Ge(111) terminated with 2/3 ML CN and 1/3 ML NC under +0.7% strain by LDA -> grafting energy 0.231 eV per site, ionisation potential 8.75 eV, electron affinity 8.75 eV
RbAuTe(10-12) [P6$_{3}$/mmc] by DFT-PBE -> surface energy 0.2 J/m²
Tl$_{2}$SnO$_{3}$ [C2/m] by DD-r2SCANH with spin-orbit coupling -> excess of the least direct gap over the band gap by DD-r2SCANH 0.37 eV
BaGaGeH [P3m1] by r2SCAN+rVV10 -> density 5.57 g/cm³, energy above competing phases -38 meV/atom, cohesive energy 3.55 eV/atom